DFT results

Formula	Case	Theory	Remark	Result
solid Gd(bipy)(C6H9O2)3 (C6H9O2 has SMILES CCC(=O)C=C(C)[O-])	hypothetical molecular crystal isostructural with its erbium counterpart, space group P21/c, 4 formula units per primitive cell	r2SCAN+rVV10//rev-vdW-DF2	the same calculation in rev-vdW-DF2 missed its lab check on differences between like compounds	sublimation energy at 0 K without ZPE 226.6 kJ mol⁻¹; sublimation enthalpy at 298 K, estimated as the static lattice energy magnitude minus 2RT 221.6 kJ mol⁻¹
solid Na(C10H20O5)(hfac) (C10H20O5 has SMILES C1COCCOCCOCCOCCO1)	ordered representation of a disordered molecular crystal, in space group P-1, primitive cell containing 2 formula units	r2SCAN+rVV10//rev-vdW-DF2	the same calculation in rev-vdW-DF2 missed its lab check on differences between like compounds	sublimation energy at 0 K without ZPE 168.5 kJ mol⁻¹; enthalpy of sublimation at 298 K 162.0 kJ mol⁻¹
sublimation 1/2 In2(C4H11OSi)2(CH2SiMe3)4(s) → InC12H33OSi3(g) (C4H11OSi has SMILES C[Si](C)(C)C[O-], CH2SiMe3 has SMILES C[Si](C)(C)[CH2-])	hypothetical molecular crystal isostructural with its gallium counterpart, space group P-1, 2 formula units per primitive cell	r2SCAN-D4//rev-vdW-DF2	the same calculation in rev-vdW-DF2 missed its lab check on differences between like compounds	sublimation energy at 0 K without ZPE 181.8 kJ mol⁻¹; enthalpy of sublimation at 298 K 176.9 kJ mol⁻¹
solid Os(cod)(C7H5F3) (C7H5F3 has SMILES FC(F)(F)c1ccccc1)	molecular crystal, sp. gr. P212121, primitive cell with 4 formula units, hypothetical packing borrowed from the Ru analogue	r2SCAN-D4//rev-vdW-DF2	the same calculation in rev-vdW-DF2 missed its lab check on differences between like compounds	sublimation energy at 0 K without ZPE 101.4 kJ mol⁻¹; sublimation enthalpy at 298 K, estimated as the static lattice energy magnitude minus 2RT 96.4 kJ mol⁻¹; D4 dispersion contribution to the static sublimation energy 65.6 kJ mol⁻¹
solid In(C8H7F3NO2)3 (C8H7F3NO2 has SMILES Cc1nc(C=C([O-])C(F)(F)F)oc1C)	molecular crystal, space group Pbca, 8 formula units per primitive cell, hypothetical packing copied from the Al analogue	PBE0-D4//rev-vdW-DF2	the same calculation in rev-vdW-DF2 missed its lab check on differences between like compounds	sublimation energy at 0 K without ZPE 146.5 kJ mol⁻¹; sublimation enthalpy at 298 K, estimated as the static lattice energy magnitude minus 2RT 141.6 kJ mol⁻¹; D4 dispersion contribution to the static sublimation energy 168.4 kJ mol⁻¹
sublimation 1/2 Fe2(C9H20N3)2(hmds)2(s) → FeC15H38N4Si2(g) (C9H20N3 has SMILES CCN(CC)C(=[N-])N(CC)CC)	molecular crystal in the P-1 structure, primitive cell of 2 formula units	r2SCAN-D4//rev-vdW-DF2	the same calculation in rev-vdW-DF2 missed its lab check on differences between like compounds; the crystal's bond lengths may be wrong, to judge by measurements	sublimation energy at 0 K without ZPE 234.2 kJ mol⁻¹; sublimation enthalpy at 298 K, estimated as the static lattice energy magnitude minus 2RT 229.3 kJ mol⁻¹
solid Pd(C11H5F6N2)(acac) (C11H5F6N2 has SMILES FC(F)(F)c1cc(C(F)(F)F)c(-c2ccccn2)[n-]1)	molecular crystal in the P-1 structure, primitive cell of 2 formula units	r2SCAN-D4//rev-vdW-DF2	the same calculation in rev-vdW-DF2 missed its lab check on differences between like compounds	sublimation energy at 0 K without ZPE 148.0 kJ mol⁻¹; enthalpy of sublimation at 298 K 143.1 kJ mol⁻¹; D4 dispersion contribution to the static sublimation energy 85.3 kJ mol⁻¹
sublimation 1/2 Os2(C5H4Me)2(CO)4(s) → OsC8H7O2(g)	hypothetical molecular crystal isostructural with its ruthenium counterpart, space group P21/c, 2 formula units per primitive cell	r2SCAN+rVV10//rev-vdW-DF2	the same calculation in rev-vdW-DF2 missed its lab check on differences between like compounds	sublimation energy at 0 K without ZPE 208.9 kJ mol⁻¹; enthalpy of sublimation at 298 K 203.6 kJ mol⁻¹
solid Pr(C13H23)3 (C13H23 has SMILES C=C(C=C([CH2-])C(C)(C)C)C(C)(C)C)	molecular crystal, space group P-1, 2 formula units per primitive cell	r2SCAN+rVV10//rev-vdW-DF2	the same calculation in rev-vdW-DF2 missed its lab check on differences between like compounds	sublimation energy at 0 K without ZPE 177.1 kJ mol⁻¹; sublimation enthalpy at 298 K, estimated as the static lattice energy magnitude minus 2RT 172.1 kJ mol⁻¹
sublimation Hf2(acac)2(OiPr)6(s) → Hf2(acac)2(OiPr)6(g)	molecular solid, space group P-1, 1 formula unit in the primitive cell, assumed isostructural with the zirconium analog	rev-vdW-DF2	this method missed its lab check on differences between like compounds; this functional's sublimation energies depend on the pseudopotentials	sublimation energy at 0 K without ZPE 167.3 kJ mol⁻¹; enthalpy of sublimation at 298 K 165.1 kJ mol⁻¹; cohesive energy of the crystal relative to unrelaxed molecules 174.0 kJ mol⁻¹; molecular relaxation energy (gas-phase minimum minus isolated molecule at its crystal geometry) -6.7 kJ mol⁻¹
solid Fe(C13H12O) (C13H12O has SMILES [O-]C(CC[c-]1cccc1)=C1C=CC=C1)	molecular crystal in the P21/c structure, primitive cell of 4 formula units	r2SCAN+rVV10//rev-vdW-DF2	the same calculation in rev-vdW-DF2 missed its lab check on differences between like compounds	sublimation energy at 0 K without ZPE 121.4 kJ mol⁻¹; sublimation enthalpy at 298 K, estimated as the static lattice energy magnitude minus 2RT 116.4 kJ mol⁻¹
solid Zr(hmds)2(NMe2)Cl	molecular crystal, space group P21/c, 8 formula units per primitive cell	r2SCAN+rVV10//rev-vdW-DF2	the same calculation in rev-vdW-DF2 missed its lab check on differences between like compounds	sublimation energy at 0 K without ZPE 132.6 kJ mol⁻¹; sublimation enthalpy at 298 K, estimated as the static lattice energy magnitude minus 2RT 127.7 kJ mol⁻¹
solid Fe(C5Me5)(C4H4N) (C4H4N has SMILES c1cc[n-]c1)	ordered representation of a disordered molecular crystal, in space group P21/c, primitive cell containing 4 formula units	PBE0-D4//rev-vdW-DF2	the same calculation in rev-vdW-DF2 missed its lab check on differences between like compounds	sublimation energy at 0 K without ZPE 88.1 kJ mol⁻¹; enthalpy of sublimation at 298 K 82.5 kJ mol⁻¹; D4 dispersion contribution to the static sublimation energy 95.2 kJ mol⁻¹
sublimation of Mn2(C8H20O4Sb)4	P-1 phase, molecular solid, 1 formula unit in each primitive cell	r2SCAN+rVV10//rev-vdW-DF2	the same calculation in rev-vdW-DF2 missed its lab check on differences between like compounds	sublimation energy at 0 K without ZPE 273.1 kJ mol⁻¹; sublimation enthalpy at 298 K, estimated as the static lattice energy magnitude minus 2RT 268.2 kJ mol⁻¹
solid Y(C15H26NSi)(C4H14NSi2)2 (C15H26NSi has SMILES Cc1c(C)c(C)[c-]([Si](C)(C)N2CCCC2)c1C, C4H14NSi2 has SMILES C[SiH](C)[N-][SiH](C)C)	molecular crystal in the P21/c structure, primitive cell of 4 formula units	r2SCAN+rVV10//rev-vdW-DF2	the same calculation in rev-vdW-DF2 missed its lab check on differences between like compounds	sublimation energy at 0 K without ZPE 169.7 kJ mol⁻¹; sublimation enthalpy at 298 K, estimated as the static lattice energy magnitude minus 2RT 164.7 kJ mol⁻¹
solid Ti(C15H39N4Si3)(Me) (C15H39N4Si3 has SMILES C[Si](C)(C)[N-]CCN(CC[N-][Si](C)(C)C)CC[N-][Si](C)(C)C)	molecular crystal, space group Pbca, 8 formula units per primitive cell, hypothetical packing copied from the Zr analogue	r2SCAN+rVV10//rev-vdW-DF2	the same calculation in rev-vdW-DF2 missed its lab check on differences between like compounds	sublimation energy at 0 K without ZPE 121.9 kJ mol⁻¹; sublimation enthalpy at 298 K, estimated as the static lattice energy magnitude minus 2RT 116.9 kJ mol⁻¹
sublimation Sr2(C9H19N4)4(s) → Sr2(C9H19N4)4(g) (C9H19N4 has SMILES CC(=CC(C)=NN(C)C)[N-]N(C)C)	molecular crystal in the P21/c structure, primitive cell of 2 formula units	r2SCAN+rVV10//rev-vdW-DF2	the same calculation in rev-vdW-DF2 missed its lab check on differences between like compounds	sublimation energy at 0 K without ZPE 250.4 kJ mol⁻¹; sublimation enthalpy at 298 K, estimated as the static lattice energy magnitude minus 2RT 245.4 kJ mol⁻¹
solid Mn(C7H11)(CO)3 (C7H11 has SMILES C=C(C)[CH-]C(=C)C)	molecular crystal in the P21/m structure, primitive cell of 2 formula units	r2SCAN+rVV10//rev-vdW-DF2	the same calculation in rev-vdW-DF2 missed its lab check on differences between like compounds	sublimation energy at 0 K without ZPE 97.5 kJ mol⁻¹; enthalpy of sublimation at 298 K 92.5 kJ mol⁻¹
solid C12H28GeN2O2Se (SMILES CC1(C)C[N+](C)(C)[Ge-]2([Se-])([O]1)[O]C(C)(C)C[N+]2(C)C)	molecular crystal in the P21/c structure, primitive cell of 4 formula units	r2SCAN+rVV10//rev-vdW-DF2	the same calculation in rev-vdW-DF2 missed its lab check on differences between like compounds	sublimation energy at 0 K without ZPE 123.9 kJ mol⁻¹; sublimation enthalpy at 298 K, estimated as the static lattice energy magnitude minus 2RT 118.9 kJ mol⁻¹
solid Re(C5HMe4)O3 (C5HMe4 has SMILES Cc1c(C)c(C)[cH-]c1C)	molecular crystal, space group P21/c	r2SCAN-D4//rev-vdW-DF2	the same calculation in rev-vdW-DF2 missed its lab check on differences between like compounds	sublimation energy at 0 K without ZPE 119.8 kJ mol⁻¹; enthalpy of sublimation at 298 K 114.1 kJ mol⁻¹; D4 dispersion contribution to the static sublimation energy 53.8 kJ mol⁻¹
solid C7H20BNSi (SMILES [BH3-][N+]1([Si](C)(C)C)CCCC1)	molecular crystal in the P21/c structure, primitive cell of 4 formula units	r2SCAN+rVV10//rev-vdW-DF2	the same calculation in rev-vdW-DF2 missed its lab check on differences between like compounds	sublimation energy at 0 K without ZPE 100.5 kJ mol⁻¹; enthalpy of sublimation at 298 K 95.7 kJ mol⁻¹
sublimation In2(hmds)4Cl2(s) → In2(hmds)4Cl2(g)	molecular crystal in the P-1 structure, primitive cell of 2 formula units	rev-vdW-DF2	this method missed its lab check on differences between like compounds; this functional's sublimation energies depend on the pseudopotentials	sublimation energy at 0 K without ZPE 187.4 kJ mol⁻¹; sublimation enthalpy at 298 K, estimated as the static lattice energy magnitude minus 2RT 182.4 kJ mol⁻¹; cohesive energy of the crystal relative to unrelaxed molecules 205.5 kJ mol⁻¹; molecular relaxation energy (gas-phase minimum minus isolated molecule at its crystal geometry) -18.1 kJ mol⁻¹
transfer of 2 BiBr3 units from the solid to the gas phase as Bi2Br6	layer structure, SG C2/m, 2 f.u./primitive cell	r2SCAN+rVV10//rev-vdW-DF2	the same calculation in rev-vdW-DF2 missed its lab check on differences between like compounds	sublimation energy at 0 K without ZPE 215.3 kJ mol⁻¹; enthalpy of sublimation at 298 K 210.6 kJ mol⁻¹
solid Re(C10H15)(CO)3 (C10H15 has SMILES CC1=C(C)CC(C)=C(C)[CH-]1)	hypothetical molecular crystal isostructural with its manganese counterpart, space group P21/c, 4 formula units per primitive cell	PBE0-D4//rev-vdW-DF2	the same calculation in rev-vdW-DF2 missed its lab check on differences between like compounds	sublimation energy at 0 K without ZPE 87.9 kJ mol⁻¹; enthalpy of sublimation at 298 K 83.1 kJ mol⁻¹; D4 dispersion contribution to the static sublimation energy 91.5 kJ mol⁻¹
Fe(C6H4NS)(C5H5)(s)	4 formula units per primitive unit cell of the Pnma molecular crystal	rev-vdW-DF2	this method missed its lab check on differences between like compounds; this functional's sublimation energies depend on the pseudopotentials	sublimation energy at 0 K without ZPE 108.4 kJ mol⁻¹; enthalpy of sublimation at 298 K 102.9 kJ mol⁻¹; cohesive energy of the crystal relative to unrelaxed molecules 113.8 kJ mol⁻¹; molecular relaxation energy (gas-phase minimum minus isolated molecule at its crystal geometry) -5.4 kJ mol⁻¹
sublimation 1/2 In2(C4H7O3)2(Me)4(s) → InC6H13O3(g) (C4H7O3 has SMILES COC(=O)C(C)[O-])	molecular crystal, space group P21	rev-vdW-DF2	this method missed its lab check on differences between like compounds; this functional's sublimation energies depend on the pseudopotentials	sublimation energy at 0 K without ZPE 138.5 kJ mol⁻¹; enthalpy of sublimation at 298 K 131.6 kJ mol⁻¹
solid W(iPr-amd)(C3H7N)Cl3 (C3H7N has SMILES CC(C)[N-2])	ordered representation of a disordered molecular crystal, in space group P21/c, primitive cell containing 8 formula units	r2SCAN-D4//rev-vdW-DF2	the same calculation in rev-vdW-DF2 missed its lab check on differences between like compounds	sublimation energy at 0 K without ZPE 114.8 kJ mol⁻¹; sublimation enthalpy at 298 K, estimated as the static lattice energy magnitude minus 2RT 109.9 kJ mol⁻¹; D4 dispersion contribution to the static sublimation energy 66.6 kJ mol⁻¹
Hf(C14H18)2(s)	molecular C2221 phase with a 8-formula-unit primitive cell	rev-vdW-DF2	this method missed its lab check on differences between like compounds; this functional's sublimation energies depend on the pseudopotentials	sublimation energy at 0 K without ZPE 148.8 kJ mol⁻¹; sublimation enthalpy at 298 K, estimated as the static lattice energy magnitude minus 2RT 143.9 kJ mol⁻¹; cohesive energy of the crystal relative to unrelaxed molecules 157.5 kJ mol⁻¹; molecular relaxation energy (gas-phase minimum minus isolated molecule at its crystal geometry) -8.7 kJ mol⁻¹
sublimation 1/2 Ti2(thd)2(OiPr)6(s) → TiC20H40O5(g)	molecular crystal in P-1, 1 formula unit in the primitive cell, hypothetical structure modelled on the Hf analogue, disorder replaced by one ordered configuration	r2SCAN+rVV10//rev-vdW-DF2	the same calculation in rev-vdW-DF2 missed its lab check on differences between like compounds	sublimation energy at 0 K without ZPE 180.5 kJ mol⁻¹; enthalpy of sublimation at 298 K 176.5 kJ mol⁻¹
sublimation Os2(C5Me5)2H4(s) → Os2(C5Me5)2H4(g)	molecular crystal in the P2/c structure, primitive cell of 2 formula units	r2SCAN-D4//rev-vdW-DF2	the same calculation in rev-vdW-DF2 missed its lab check on differences between like compounds	sublimation energy at 0 K without ZPE 122.9 kJ mol⁻¹; enthalpy of sublimation at 298 K 123.1 kJ mol⁻¹; D4 dispersion contribution to the static sublimation energy 89.3 kJ mol⁻¹
Mn(C9H9S)(CO)3(s)	molecular crystal in the P21/m structure, primitive cell of 2 formula units	r2SCAN+rVV10//rev-vdW-DF2	the same calculation in rev-vdW-DF2 missed its lab check on differences between like compounds	sublimation energy at 0 K without ZPE 117.4 kJ mol⁻¹; enthalpy of sublimation at 298 K 112.2 kJ mol⁻¹
Fe2(CO)6(Se2)(s)	molecular crystal in the P-1 structure, primitive cell of 2 formula units	PBE0-D4//rev-vdW-DF2	the same calculation in rev-vdW-DF2 missed its lab check on differences between like compounds	sublimation energy at 0 K without ZPE 94.6 kJ mol⁻¹; enthalpy of sublimation at 298 K 90.0 kJ mol⁻¹; D4 dispersion contribution to the static sublimation energy 107.1 kJ mol⁻¹